Calculated properties

r2SCAN meta-GGA gives the (010) surface of Ge5Si [Imm2] (18.2 Å film, hydrogen-capped) an ionization potential (IP) of 4.52 eV. DFT (PBE) gives N substituting for O (next to 2 Ti) in BaTiO3 [Amm2] (1 in 18) a cell spin magnetic moment of 1 Bohr magnetons and a largest local spin magnetic moment μ_spin of 0.568 Bohr magnetons.